crystal  theory  remark  E$_{c}$ − E$_{F}$ at the interface [eV]  E$_{F}$ − E$_{v}$ at the interface [eV]  observed
TiB/AlAs (001) contact  r2SCAN with HSE06 band edges  this method failed its lab check  0.70  1.29  -
Ta$_{3}$Sn/4H-SiC (000$\bar{1}$) contact  r2SCAN with HSE06 band edges  this method failed its lab check  1.77  1.37  -
Zr$_{2}$Ni/3C-SiC (100) contact  r2SCAN with HSE06 band edges  this method failed its lab check  0.48  1.74  -
Eu/BP (001) contact  r2SCAN with HSE06 band edges  this method failed a lab check: a barrier's change between two contacts on one III–V crystal; this method failed a lab check: a barrier's change between two nitrides or other such compounds on Si or Ge  1.00  0.95  -
ScNi$_{2}$/AlN (000$\bar{1}$) contact  r2SCAN with HSE06 band edges  this method failed its lab check  1.51  4.10  -
Pd/GaSb (110) contact  r2SCAN with HSE06 band edges  this method failed a lab check: a barrier's change between two contacts on one III–V crystal; this method failed a lab check: a barrier's change between two nitrides or other such compounds on Si or Ge  0.43  0.10  Pd on GaSb: Schottky barrier for electrons = 0.6 eV (300 K, n-type; average where reported values spread)
Y$_{5}$Ge$_{3}$/InAs (110) contact  r2SCAN with HSE06 band edges  this method failed its lab check  -0.34  0.58  -
Pd$_{2}$Ga/InAlP$_{2}$ (001) contact  r2SCAN with HSE06 band edges  this method failed its lab check  1.31  0.92  -
NiMnSb (111) contact on LaSeF (0001)  r2SCAN+rVV10 with HSE06 band edges  this method failed a lab check: a barrier's change between two metals on one substrate  -0.14  2.59  -
Ta$_{2}$AlC/AlAs (110) contact  r2SCAN with HSE06 band edges  this method failed its lab check  0.46  1.53  -
ErSi/Si (110) contact, with interfacial Ge  r2SCAN with HSE06 band edges  this method failed its lab check; 4f levels left out  0.52  0.60  -
ScNiGa$_{2}$/O-terminated diamond (100) contact  r2SCAN with HSE06 band edges  this method failed its lab check  3.46  1.84  -
TiSe$_{2}$ contact to single-layer WSSe (Se side down)  r2SCAN+rVV10 with HSE06 band edges  this method failed a lab check: a barrier's change between two contacts, against spectra  1.917  0.013  -
Lu/GaSb (110) contact  r2SCAN with HSE06 band edges  this method failed a lab check: a barrier's change between two contacts on one III–V crystal; this method failed a lab check: a barrier's change between two nitrides or other such compounds on Si or Ge  0.11  0.42  -
Ni$_{2}$B/c-BN (110) contact  r2SCAN with HSE06 band edges  this method failed its lab check  2.71  3.07  -
Er$_{5}$Si$_{3}$/Si (111) contact  r2SCAN with HSE06 band edges  4f levels left out  0.30  0.82  -